With DLPNO-CCSD(T)/CBS//B3LYP-D4 plus ωB97M-V/SMD solvation, we obtain for silicon oxidation by aqueous H2O2 in the cluster approximation (Si-Si bond of Si(OH)3-SiH2F) (multistep oxidation in 1 M etchant with 3 extra explicit solvent waters) (remark: this method missed its lab check; in ωB97M-V/SMD it lies below a neighboring minimum, so is no barrier from that side) a Gibbs energy of the first transition state relative to the separated reactants (Si-O forms and H transfer, 25 °C) of 47.4 kJ/mol.

With ωB97M-V/SMD//B3LYP-D4, we obtain for the breaking of the Ge-Sn bond in a cluster model of GeSn, GeH2(OH)-SnH3, on reaction with F⁻ in the aqueous phase (reactants plus 3 explicit H2O, etchant conc. 1 M, direct non-adduct route) (remark: this method missed its lab check) a Gibbs energy of the first transition state relative to the separated reactants (Ge-F forms, Ge-O forms and Ge-Sn breaks, 25 °C) of 108.6 kJ/mol and a Gibbs energy of the second transition state relative to the separated reactants (H transfer, 25 °C) of 122.7 kJ/mol.

With ωB97M-V/C-PCM//B3LYP-D4, we obtain for Si-Si bond cleavage in SiH(OSiH3)2-SiH3 (a cluster model of the native oxide on silicon) by OH⁻ in aqueous solution (3 additional explicit H₂O, etchant at 1 mol L⁻¹, associative reaction path) (remark: this method missed its lab check) a Gibbs energy of the first transition state relative to the separated reactants (Si-O forms and H transfer, 25 °C) of 34.1 kJ/mol.

Calculations on the solution-phase oxidation by HO2⁻ of the Ga–P linkage in Ga(OH)2(H2O)–PH2 (a cluster mimicking GaP, with water as solvent) (multistep oxidation in 1 M etchant with 3 extra explicit solvent waters) with ωB97M-V/SMD//B3LYP-D4 (remark: this method missed its lab check; probably too high, as this functional overestimates saddles with a long O-O bond; includes the metal's uptake of water; the metal may hold too few waters) yield a Gibbs energy of the first transition state relative to the separated reactants (P-O forms, O-O breaks and 2 H transfers, 25 °C) of 61.1 kJ/mol.

Calculations on the Si-Si bond oxidation of SiF3-Si(GeH3)3 (SiGe cluster model) by HO2⁻ in aqueous solution (multistep oxidation in 1 M etchant with 3 extra explicit solvent waters) with ωB97M-V/SMD//B3LYP-D4 (remark: this method missed its lab check; no saddle was found, so a constrained structure stands in for it) yield a Gibbs energy of the first transition state relative to the separated reactants (Si-O forms, 25 °C) of 27.6 kJ/mol.

With ωB97M-V/SMD//B3LYP-D4, we obtain for Ge–Ge bond rupture on OH⁻ attack in aqueous medium (germanium represented by the cluster GeH2(GeH3)–GeH3) (reactants plus 2 explicit H2O, etchant conc. 1 M, direct non-adduct route) (remark: this method missed its lab check; no saddle was found, so a constrained structure stands in for it) a Gibbs energy of the first transition state relative to the separated reactants (Ge-O forms, Ge-Ge breaks and H transfer, 25 °C) of 75.7 kJ/mol.

Calculations on the cleavage of the B–O bond in the borosilicate glass model cluster B(OH)2-OSi(OH)3 by aqueous HF (no explicit water beyond the model, etchant concentration 1 mol·L⁻¹, associative mechanism) with ωB97M-V/C-PCM//B3LYP-D4 (remark: this method missed its lab check; in ωB97M-V/SMD it lies below a neighboring minimum, so is no barrier from that side) yield a Gibbs energy of the first transition state relative to the separated reactants (B-F forms and H transfer, 25 °C) of 75.0 kJ/mol.

Calculations on hydrolytic cleavage of the silicon–oxygen bond of the SiO2 model compound Si(OSiH3)(OH)2-OH facilitated by aqueous H3PO4 (3 additional explicit H₂O, etchant at 1 mol L⁻¹, associative reaction path) with ωB97M-V/C-PCM//B3LYP-D4 (remark: this method missed its lab check; in ωB97M-V/SMD it lies below a neighboring minimum, so is no barrier from that side) yield a Gibbs energy of the first transition state relative to the separated reactants (Si-O forms and H transfer, 25 °C) of 67.4 kJ/mol and a Gibbs energy of the second transition state relative to the separated reactants (Si-O breaks and 2 H transfers, 25 °C) of 85.9 kJ/mol.

Calculations on HBr attack on a Ga(OH)2(H2O)-NHGa(OH)2(H2O) cluster representing GaN with Ga–N bond rupture in aqueous medium (3 extra explicit H2O, [preassociated etchant] = 1 M, via initial coordination of the entering group to the metal) with PBE0-D3(BJ)/SMD//B3LYP-D4 (remark: this method missed its lab check; includes the metal's uptake of water; the metal may hold too few waters; forms with a further bridge, which can be much lower, were left out) yield a Gibbs energy of the first transition state relative to the separated reactants (Ga-Br forms, 25 °C) of -25.4 kJ/mol.

Calculations on neutral hydrolysis of the Si-O bond of Si(CH2CH2CF3)(OH)2-OSiH3 in water (cluster model of a low-k film or silane monolayer) (associative pathway in pure water, 3 extra explicit H2O) with r²SCAN-D4/SMD//B3LYP-D4 (remark: this method missed its lab check; in ωB97M-V/SMD it lies below a neighboring minimum, so is no barrier from that side) yield a Gibbs energy of the first transition state relative to the separated reactants (Si-O forms and 2 H transfers, 25 °C) of 83.4 kJ/mol and a Gibbs energy of the second transition state relative to the separated reactants (Si-O breaks and H transfer, 25 °C) of 84.4 kJ/mol.

With LC-ωPBE-D3(BJ)/SMD//B3LYP-D4, we obtain for the aqueous-phase reaction Ge(SiH3)2(OH)-GeH3 + HF2⁻ (Ge–Ge cleavage, SiGe cluster model) (reactants plus 3 explicit H2O, etchant conc. 1 M, direct non-adduct route) (remark: this method missed its lab check; the vibrations don't confirm a saddle) a Gibbs energy of the first transition state relative to the separated reactants (Ge-F forms and Ge-Ge breaks, 25 °C) of 147.3 kJ/mol.

Calculations on HF attack on a TaO(OH)2-OTaO(OH)2 cluster representing Ta2O5 with Ta–O bond rupture in aqueous medium (2 additional explicit water molecules, 1 M etchant, pathway in which the metal first binds the incoming group) with ωB97M-V/SMD//B3LYP-D4 (remark: this method missed its lab check; in ωB97M-V/SMD it lies below a neighboring minimum, so is no barrier from that side; includes the metal's uptake of water; the metal may hold too few waters; forms with a further bridge, which can be much lower, were left out) yield a Gibbs energy of the first transition state relative to the separated reactants (Ta-F forms and H transfer, 25 °C) of -41.8 kJ/mol.

Calculations on the aqueous-phase reaction in which ClO⁻ oxidizes the Ge-Ge bond of the germanium model cluster GeH2(OH)-GeH3 (multistep oxidation in 1 M etchant with 3 extra explicit solvent waters) with PBE0-D3(BJ)/SMD//B3LYP-D4 (remark: this method missed its lab check; no saddle was found, so a constrained structure stands in for it; in ωB97M-V/SMD it lies below a neighboring minimum, so is no barrier from that side) yield a Gibbs energy of the first transition state relative to the separated reactants (Ge-O forms, 25 °C) of 32.7 kJ/mol.

With LC-ωPBE-D3(BJ)/SMD//B3LYP-D4, we obtain for the aqueous oxidation of the Si-H bond of SiF3-H by ClO⁻ (3 further explicit waters, etchant at 1 mol/L, multistep oxidation) (remark: this method missed its lab check; no saddle was found, so a constrained structure stands in for it) a Gibbs energy of the first transition state relative to the separated reactants (Si-O forms, 25 °C) of 31.7 kJ/mol.

With DLPNO-CCSD(T)/CBS//B3LYP-D4 plus ωB97M-V/SMD solvation, we obtain for the aqueous cleavage of the Zr-N bond of Zr(OH)3-NH2 (a cluster model of the oxidised surface of a nitride of Zr) by F⁻ (3 further explicit waters, etchant at 1 mol/L, a path on which the metal first binds the new group) (remark: this method missed its lab check; includes the metal's uptake of water; the metal may hold too few waters) a Gibbs energy of the first transition state relative to the separated reactants (Zr-F forms, 25 °C) of -32.9 kJ/mol.

Calculations on the wet-etch step in which aqueous OH⁻ breaks the Ge-Si bond of the SiGe cluster model GeH2(SiH3)-SiH3 (reactants plus 6 explicit H2O, etchant conc. 1 M, direct non-adduct route) with r²SCAN-D4/SMD//B3LYP-D4 (remark: this method missed its lab check; no saddle was found, so a constrained structure stands in for it) yield a Gibbs energy of the first transition state relative to the separated reactants (Ge-O forms and Ge-Si breaks, 25 °C) of 127.7 kJ/mol.